Simulation summary

Within CHGNet 0.3.0 (machine-learned potential), WO3 (P4/nmm) (remark: doubtful) is found to have a total energy with respect to the P4/ncc structure of 0.040 meV per atom.